Calculated properties

Calculations on monoclinic nickel vanadium oxide (NiVO$_4$) (C2/m) with r2SCAN yield a bulk elastic modulus of 145 GPa. With r²SCAN+rVV10, we obtain for trigonal PbSiTe$_3$ (P$\bar{3}$1m) (remark: the crystal is unstable) an energy release (−ΔE) on reactive uptake of O$_2$ of 9.14 eV per molecule. Calculations on Cs2HgSiTe4 (I-42m) with r²SCAN+rVV10 yield a computed energy gap of 1.18 eV. With r2SCAN, we obtain for rhombohedral lanthanum bismuth oxide (La$_3$BiO$_6$) (R$\bar{3}$) a crystallographic density D$_x$ of 6.61 g/cc, an energy relative to competing phases of 56 meV atom⁻¹ and a cohesive energy (E$_{coh}$) of 6.17 eV atom⁻¹. Calculations on tetragonal copper gold vanadium telluride (CuAu$_2$VTe$_4$) (P$\bar{4}$2m) with r²SCAN+rVV10 yield a shear modulus G of 17 GPa and a Young's modulus of 44 GPa. With G0W0 with the Bethe-Salpeter equation (from r²SCAN), we obtain for LiTaO2 (P63/mmc) a computed optical energy gap from BSE on top of G0W0 of 2.65 eV, a G0W0-BSE energy of the first direct exciton of 2.65 eV and a computed electron–hole binding energy counted in the optical gap E$_{opt}$ of 0.19 eV. With r2SCAN, we obtain for Ba3V2O7 (I4/mmm) a bulk elastic modulus of 127 GPa. Calculations on orthorhombic sodium nickel vanadium fluoride (Na$_2$NiVF$_7$) (Imma) with r²SCAN+U yield a highest magnetic moment on any atom of 1.74 Bohr magnetons, a magnetic polarization J of 0.00 T and an E(lowest non-FM order) − E(FM) of -12 meV per magnetic atom. Calculations on orthorhombic LaPS$_3$ (Pna2$_1$) with r2SCAN yield a computed energy gap of 1.77 eV. With r2SCAN, we obtain for tetragonal Ti-Nb-Zn compound Ti$_2$NbZn (P4/mmm) a bulk elastic modulus of 110 GPa. Calculations on monoclinic Bi(SO$_4$)F (C2/m) with r2SCAN yield a volume of 14.7 Å³/atom. Calculations on rhombohedral calcium scandium oxide (CaSc$_2$O) (R$\bar{3}$m) with r2SCAN yield a highest magnetic moment on any atom of 0.18 Bohr magnetons, a magnetic polarization J of 0.00 T, a magnitude of the spin polarisation P at the Fermi energy of 0.00 % and an E(lowest non-FM order) − E(FM) of -17 meV per magnetic atom. Calculations on rhombohedral chromium rhodium carbide (Cr$_2$Rh$_2$C) (R$\bar{3}$m) with r2SCAN yield a shear modulus G of 143 GPa and a Young's modulus of 357 GPa. With r²SCAN+U, we obtain for rhombohedral nickel fluoride (NiF$_3$) (R$\bar{3}$) a total magnetic moment per atom of 0.25 μ_B/atom. Calculations on cubic Cd-Zn compound Cd$_2$Zn (Fm$\bar{3}$m) with HSE06 yield a computed energy gap of 0.00 eV. Calculations on rhombohedral lithium scandium selenide (Li$_3$Sc$_5$Se$_8$) (R$\bar{3}$m) with r²SCAN+rVV10 yield a bulk elastic modulus of 65 GPa.